Simulation summary

## wurtzite GaN [P63mc], Fe on Ga's site, charge +1, 4 unpaired electrons, no free-carrier scattering, 1e20 defects/cm³, averaged over directions
HSE06 (partly with r2SCAN force constants) + T-matrix and Boltzmann transport results
remark: the same calculation in r2SCAN missed its lab check on dopants that give free carriers; the defect's scattering is probably a little low; leaves out scattering by the defect's spin or reorientation; from a small supercell, whose images affect the defect strongly
lattice thermal conductivity suppression (1 − κL/κL,0) at room temperature: 36 %
increase in thermal resistivity at room temperature: 2.4 m K/kW

## free pair of neutral potassium and tellurium atoms, lowest electronic state found, unrestricted calculation
scalar-relativistic r2SCAN results
S² expectation value at an internuclear distance of 0.25 Å: 1.51
S² expectation value at an internuclear distance of 0.3 Å: 3.75
S² expectation value at an internuclear distance of 0.35 Å: 3.75
S² expectation value at an internuclear distance of 0.4 Å: 0.76
S² expectation value at an internuclear distance of 0.45 Å: 0.76
S² expectation value at an internuclear distance of 0.5 Å: 3.76

## amorphous form of Ga2O3, O atom (bonded to 3 Ga; 3.93 Å from the defect) at interstitial H (charge +1; as a hydroxyl; nearest metals Ga at 2.3 Å, Ga at 2.4 Å, Ga at 2.4 Å, Ga at 2.8 Å and Ga at 3.0 Å)
r2SCAN meta-GGA results
remark: not checked against measurements; a learned potential made the glass; without the cell's charged background, about 0.2 eV higher per unit of positive charge; with the core hole its sign may differ
initial-state oxygen 1s core-electron binding energy minus its mean value in the film without defects: 0.80 eV
initial-state contribution to the O 1s binding energy shift, referenced to the same atom with no defect present: 0.36 eV

## hydroxylated (-111) face of monoclinic-phase ZrO2 bearing 4.5 bridging OH groups per square nanometer, surface Zr atom (bonded to 6 O, and to N of the adsorbate; 1.5 Å below the adsorbate-free surface's top heavy atom; one of 2 alike) beside the adsorbed product of the step O-H* + Hf(NEtMe)4 → O-Hf(NEtMe)3* + HNEtMe, 0.75 nm⁻² coverage
r2SCAN ΔSCF on r2SCAN+rVV10 geometries results
remark: its lab check passed, but had no case like this; its calibration, in a metal, may not carry over; the product may have lower forms; less sure for a transition metal in a compound
Zr 3d5/2 BE (vs. E_vac of the adsorbate-free surface, one-point calibration to experiment): 186.07 eV

## (2×1) Si(001) with H termination everywhere else, band of the bend of CH bonded to C and Si (the 2nd highest in wavenumber of 3 such; one mode per cell) at the reacting site after the step C2H2(g) → C2H2* (at the two atoms of one dimer (bare Si and bare Si)), 2.4 nm² surface cell
DFT (PBEsol) results
remark: not checked against measurements; the product may have lower forms
IR band intensity per simulation cell (electric field along the surface normal): 0.0 km/mol

## 2H-WSe2 (P63/mmc) with Nb on 4.17% of the W sites (6.7×10²⁰ cm⁻³), bulk layered crystal, periodic array of neutral dopants, at the undoped r2SCAN+rVV10 lattice, no spin-orbit coupling
r2SCAN on r2SCAN+rVV10 geometries results
remark: not checked against measurements
energy of the conduction valley at 0.25 of the way from K to H relative to the band edge (undoped host): 0.255 eV
change on doping in the energy of the conduction valley at 0.25 of the way from K to H relative to the band edge: 0.021 eV
depth of the valence valley at K below the valence band edge (undoped host): 0.225 eV
change on doping in the depth of the valence valley at K below the valence band edge: -0.042 eV

## InGaZnO4 (space group R3m) doped with 3.1×10²¹ cm⁻³ Be on 25% of the Zn sites, crystal with separate Ga and Zn layers, neutral dopants in a periodic supercell, undoped r2SCAN lattice parameters, without SOC
TASK on r2SCAN geometries results
remark: the same calculation in HSE06 missed its lab check
calculated change in Eg with doping (host-like valence edge to host-like conduction edge): 0.225 eV

## AlN (wurtzite), In content 16.7% of all cation sites, adjacent basal planes filled in turn by In, stress: 0, cell: Al40In8N48, polarization switching: homogeneous, path: via layered hexagonal
r2SCAN+rVV10 results
anion switching displacement relative to the cations (mean): 1.254 angstrom
anion effective charge Z_eff averaged over its displacement: -2.95 e

## O interstitial at the asymmetric Σ27 (1 -4 1)/(-11 -4 5) grain boundary in fcc Rh (35.4° misorientation), MLFF-screened site, rank 104 out of 146 counting from the most stable, areal solute concentration 1.09 atoms/nm²
r2SCAN meta-GGA results
shortest O-Rh contact: 1.97 angstrom
q_Bader(O solute): -0.87 e
O solute Voronoi volume: 11.2 Å^3

## CH3CH2C(O)CCHCHC* → CH3CH2CO* + CCHCHC* on Co(0001)
rev-vdW-DF2 results
remark: this method missed its lab check
activation energy (Ea) relative to the adsorbed reactant state: 0.52 eV

## vacuum-separated HfO2 (111) slab containing 5 cation planes and constructed from the nonpolar orthorhombic structure (space group Pbcn), Miller indices referred to a 4.9 × 5.7 × 5.2 Å cell, under +3% biaxial strain, clean surfaces
r2SCAN+rVV10 results
remark: not checked against measurements
surface energy γ (mean of both faces, relative to the equally strained crystal): 1.67 J/m2
total energy referenced to the zero-strain bulk monoclinic phase (space group P21/c): 723.2 meV per cation
E_bulk(parent crystal, same strain) − E_bulk(monoclinic P21/c, unstrained): 190.2 meV per cation
absolute electrostatic potential energy difference between the vacuum regions on either side of the slab: 0.00 eV

## S substituting for Cu at the metastable form of the coincidence interface of Al-terminated θ-CuAl2(001) with N-terminated WC-type TaN(0001), interfacial solute density of one atom per 1.08 nm², 3:15 surface cells in coincidence at 15°, TaN side strained by 0.1% and -3.7%
RPBE results
remark: not checked against measurements; an idealized interface, with no sites tried inside the TaN; the clean interface may be only metastable; a lower structure may exist; the solute relaxes over 1 Å off that site
solute segregation energy to the energetically preferred site from a substitutional site in bulk CuAl2 (negative if bound): -1.43 eV

## gaseous TaCl4(OCH2CF3)⁺, doublet, rearranged, cation of: tetrachloro(2,2,2-trifluoroethoxo)tantalum
ωB97X-D3(BJ) results
Ta Hirshfeld charge: 0.67 e
least positive Hirshfeld partial charge among the chlorine atoms: -0.03 e
highest Hirshfeld charge on any Cl atom: 0.10 e
Hirshfeld spin on Ta: 0.01
lowest Hirshfeld spin population on a single Cl atom: 0.00
maximum Hirshfeld spin population on a single Cl atom: 0.51

## amorphous In-Ga-Zn oxide (In:Ga:Zn = 1:1:4), Zn atom (bonded to 4 O and 1 H; to 5 O without the defect; 1.79 Å from the defect) at an O vacancy holding one H (charge +1; as H on metal; the missing O was bonded to 4 Zn; nearest metals Zn at 1.9 Å, Zn at 2.1 Å, Zn at 2.4 Å, Zn at 2.8 Å and Zn at 2.9 Å)
r2SCAN meta-GGA results
remark: not checked against measurements; a learned potential made the glass; without the cell's charged background, about 0.2 eV higher per unit of positive charge; with the core hole its sign may differ
initial-state zinc 1s core-electron binding energy minus its mean value in the film without defects: 0.52 eV
initial-state contribution to the Zn 1s binding energy shift, referenced to the same atom with no defect present: 0.50 eV

## free pair of neutral carbon and thallium atoms, lowest-energy state found, with respect to the isolated atoms
scalar-relativistic MP2 results
remark: not checked against measurements; lacks spin-orbit coupling, which matters here
interaction potential at an internuclear distance of 0.8 Å: 153.5 eV
interaction potential at an internuclear distance of 0.9 Å: 93.84 eV
interaction potential at an internuclear distance of 1 Å: 58.34 eV
interaction potential at an internuclear distance of 1.1 Å: 36.35 eV
interaction potential at an internuclear distance of 1.2 Å: 22.34 eV
interaction potential at an internuclear distance of 1.3 Å: 13.32 eV

## H-covered Si(001)-2×1, strained by +3.0% in its plane, neutral Ga atom on Si's site, 2.51 nm² cell
r2SCAN+rVV10 results
remark: this method missed its lab check
E_seg, 9th → 6th layer (negative if favorable): 0.00 eV
segregation energy from the ninth atomic layer to the top atomic layer, with that site's H gone to the gas as ½ H2 (negative if favourable): -0.14 eV

## gas-phase reaction MoCpEt(CO)3 → MoCpH(CO)3 + C2H4
CCSD(T)//PBE0-D3(BJ) results
remark: not checked against measurements
ΔrH(298 K): 50.7 kJ/mol

## dissociative attachment process e + Ga(O)H → H + GaO⁻ in the gas phase
PBE0-D3(BJ)//ωB97X-D3(BJ) results
remark: not checked against measurements
Eth (thermochemical, 0 K): 0.45 eV

## delta-TaN [Fm-3m]
r2SCAN meta-GGA results
remark: not checked against measurements; the lattice has imaginary phonons at 295 K in one or more functionals
PDOS_Ta-s(EF)/ΣPDOS(EF): 2 %
Ta-d fraction of the projected DOS at the Fermi energy: 80 %
PDOS_N-s(EF)/ΣPDOS(EF): 1 %
N p-state weight in the summed PDOS at EF: 16 %

## intermediate of the gas-phase reaction Si(CH3)2(N(CH3)2)2 + Si(NH2)4 → Si(CH3)2(NH2)(N(CH3)2) + Si(NH2)3(N(CH3)2), singlet, with both the old and the new bonds; second reactant: a molecular model of an amino group; surface modeled: silicon nitride
r2SCAN-D4//ωB97X-D3(BJ) results
remark: not checked against measurements
ΔH(298 K) relative to separated reactants: 103.2 kJ/mol

## [Ga(C3H4N2)(H2O)5]³⁺(aq), octahedral, singlet, ligand bound by 1 ring N, protonated at ring N; ligand, in any protonation state: pyrazole
B3LYP-D4/C-PCM with 12 explicit outer waters results
average distance between Ga and the coordinating ring N of the ligand: 2.035 angstrom
average Ga–Ow bond distance: 2.010 angstrom
no. of H-bonds donated to outer H₂O: 11
number of hydrogen bonds accepted from outer-sphere water molecules: 0.00

## diamond-cubic Ge [Fd-3m], Co on Ge's site, net spin 2 μB at charge -1 and 3 μB at charge -2
HISS results
remark: this level is far from its measurements; this method missed its lab check
transition level ε(2−/−) measured from the VBM: 0.35 eV
transition level ε(2−/−) measured down from the CBM: 0.71 eV
experiment: Ge (Fd-3m): defect level above the valence band = 0.25 eV (for Co, acceptor, second of three levels), defect level below the conduction band = 0.3 eV (for Co, double acceptor, A2- state)

## [VO(O2)2(H2O)]⁻ + H2O2 = [VO(H2O2)(O2)2]⁻ + H2O (aqueous), ligand, in any protonation state: peroxide
r2SCAN-D4/SMD//B3LYP-D4 with no outer waters results
remark: not checked against measurements, and ωB97M-V/SMD's mean absolute error on binding constants is 8.1 log units
logarithm of the equilibrium constant (log_10 K) at 25 °C: -3.4

## clean Ge(001) 2×1, reaction PH3(g) → PH2* + H* (dissociative adsorption; PH2 goes to the Si atom and H to the Ge atom) at the two atoms of one dimer (bare Ge and bare Si), 2.56 nm² supercell
r2SCAN+rVV10 results
remark: this method missed its lab check on barriers
activation barrier relative to the adsorbed state: 0.80 eV
apparent activation energy (TS relative to the separated reactants): -0.44 eV
ΔE‡_rev: 1.43 eV